Calculations on the (100) facet of tetragonal GaZnNb in P4/nmm, no. 129 (9.2 Å slab) with HSE06 yield a calculated electronic band gap of 0.00 eV.
With PBEsol, we obtain for the (100) facet of tetragonal NiRhSrSb₂ in P4/nmm, no. 129 (4.5 Å slab) a calculated electronic band gap of 0.00 eV.
Calculations on hexagonal Ti₃AsSe₃ in P6₃/m, no. 176 with HSEsol yield a calculated electronic band gap of 0.00 eV.
With HSE06, we obtain for the (010) facet of orthorhombic Ni₂Ti₂GeSi in Pmc2₁, no. 26 (7.0 Å slab) a calculated electronic band gap of 0.00 eV.
With HSE03, we obtain for the (110) surface of NbP2 in C2/m (6.0 Å film) a calculated electronic band gap of 0.00 eV.
Calculations on a sheet of SnGeSe3 in P21/c (1 layer) with HSE06 yield a calculated electronic band gap of 2.19 eV.
Calculations on the (001) surface of Pd8AgZn2 in Immm (11.9 Å film) with HSEsol yield a calculated electronic band gap of 0.00 eV.
Calculations on cubic BiNiLa in F-43m, no. 216 with HSE06 yield a calculated electronic band gap of 0.58 eV.